First-principles data

Crystal & System & Functional & Remark & Result \\
\hline
Hf₂Si₂O₅N₂ in non-crystalline form & one H2 molecule, at one cell's bottleneck, in a ring of 3 Hf, 2 Si, 2 N and 3 O atoms, centred 1.61 Å from the nearest atom of the undisturbed glass, closest contact H to O 1.75 Å & r2SCAN on r2SCAN+rVV10 geometries & not checked against measurements; a learned potential made the glass & barrier to permeation (highest point of the easiest path through the glass, relative to the free gas) 1.12 eV; barrier to diffusion (highest point of the easiest path through the glass, relative to the lowest site) 1.12 eV \\
amorphous Ta2O5 & one triplet O2 molecule, at one cell's bottleneck, centred 2.19 Å from the nearest atom of the undisturbed glass, closest contact O to O 2.29 Å & r2SCAN+rVV10 & not checked against measurements; a learned potential made the glass; bonds of the glass change; the search can miss sites where the gas takes an electron or reacts; the gas only turns or shifts at the saddle; the top is approximate, as no saddle converged & barrier to permeation (highest point of the easiest path through the glass, relative to the free gas) 2.02 eV; barrier to diffusion (highest point of the easiest path through the glass, relative to the lowest site) 2.02 eV; zero-point correction to the barrier to permeation 0.05 eV \\
GeS₂ in non-crystalline form & one Xe atom & r2SCAN on r2SCAN+rVV10 geometries & not checked against measurements; a learned potential made the glass; in some cells the barrier is only a lower bound for its path, or the top is approximate, as no saddle converged & barrier to permeation (highest point of the easiest path through the glass, relative to the free gas, median over 5 cells) 1.27 eV; barrier to diffusion (highest point of the easiest path through the glass, relative to the lowest site, median over 5 cells) 1.08 eV \\
amorphous SiO_x (x = 1.5) in a supercell of composition Si₄₄O₆₆ & one He atom, at one cell's bottleneck, in a ring of 7 Si and 7 O atoms, centred 2.3 Å from the nearest atom of the undisturbed glass, closest contact He to O 2.42 Å & r2SCAN+rVV10 & not checked against measurements; the glass is a bond-switching model & barrier to permeation (highest point of the easiest path through the glass, relative to the free gas) 0.17 eV; barrier to diffusion (highest point of the easiest path through the glass, relative to the lowest site) 0.22 eV; zero-point correction to the barrier to permeation 0.04 eV \\
GeSe₂ in non-crystalline form & one triplet O2 molecule, at the migration bottleneck of one glass model, centred 2.46 Å from the nearest atom before gas insertion, tightest contact 2.88 Å from guest O to host Se & rev-vdW-DF2 on r2SCAN+rVV10 geometries & not checked against measurements; a learned potential made the glass; the search can miss sites where the gas takes an electron or reacts; the top is approximate, as no saddle converged & barrier to permeation (highest point of the easiest path through the glass, relative to the free gas) 0.30 eV; barrier to diffusion (highest point of the easiest path through the glass, relative to the lowest site) 0.56 eV \\
amorphous Zr2Al2O7 & one Ar atom, at one cell's bottleneck, in a ring of 4 Al, 1 Zr and 5 O atoms, centred 2.17 Å from the nearest atom of the undisturbed glass, closest contact Ar to O 2.39 Å & r2SCAN on r2SCAN+rVV10 geometries & not checked against measurements; a learned potential made the glass; bonds of the glass change; a lower path may be missing & barrier to permeation (highest point of the easiest path through the glass, relative to the free gas) 5.56 eV; barrier to diffusion (highest point of the easiest path through the glass, relative to the lowest site) 4.16 eV \\
amorphous Sc2O3 & one He atom, at one cell's bottleneck, in a ring of 5 Sc and 5 O atoms, centred 1.62 Å from the nearest atom of the undisturbed glass, closest contact He to O 2.03 Å & r2SCAN+rVV10 & not checked against measurements; a learned potential made the glass; bonds of the glass change & barrier to permeation (highest point of the easiest path through the glass, relative to the free gas) 1.71 eV; barrier to diffusion (highest point of the easiest path through the glass, relative to the lowest site) 1.18 eV; zero-point correction to the barrier to permeation 0.08 eV \\
HfAl₂O₅ in non-crystalline form & one Kr atom, at one cell's bottleneck, in a ring of 4 Al, 1 Hf and 5 O atoms, centred 1 Å from the nearest atom of the undisturbed glass, closest contact Kr to O 2.55 Å & r2SCAN+rVV10 & not checked against measurements; a learned potential made the glass; bonds of the glass change; one of the path's saddles is unconfirmed, so the barrier may be too low; a lower path may be missing & barrier to permeation (highest point of the easiest path through the glass, relative to the free gas) 6.60 eV; zero-point correction to the barrier to permeation 0.03 eV \\
TiO₂ in non-crystalline form & one triplet O2 molecule, bottleneck geometry for a single cell: centre to nearest atom of the empty glass 1.75 Å, shortest guest–glass separation O···O 2.00 Å & r2SCAN+rVV10 & not checked against measurements; a learned potential made the glass; bonds of the glass change; the search can miss sites where the gas takes an electron or reacts; what the saddle joins is unconfirmed; the gas is partly an ion, which semilocal DFT favours; some of the gas's spin passes to the glass; a lower path may be missing; the top is approximate, as no saddle converged & barrier to permeation (highest point of the easiest path through the glass, relative to the free gas) 3.48 eV; barrier to diffusion (highest point of the easiest path through the glass, relative to the lowest site) 2.61 eV; zero-point correction to the barrier to permeation 0.06 eV \\
MgSiO₃ in non-crystalline form & one He atom & PBE0-D3(BJ) on r2SCAN+rVV10 geometries & not checked against measurements; a learned potential made the glass & barrier to permeation (highest point of the easiest path through the glass, relative to the free gas, median over 5 cells) 1.00 eV; barrier to diffusion (highest point of the easiest path through the glass, relative to the lowest site, median over 5 cells) 0.96 eV \\
borosilicate glass with an atomic ratio B:Si = 4:15 (modeled as Si₃₀B₈O₇₂) & one NH3 molecule, at one cell's bottleneck, in a ring of 7 Si and 7 O atoms, centred 1.27 Å from the nearest atom of the undisturbed glass, closest contact H to O 1.86 Å & PBE0-D3(BJ) on r2SCAN+rVV10 geometries & not checked against measurements; the glass is a bond-switching model; a lower path may be missing & barrier to permeation (highest point of the easiest path through the glass, relative to the free gas) 0.64 eV; barrier to diffusion (highest point of the easiest path through the glass, relative to the lowest site) 1.70 eV \\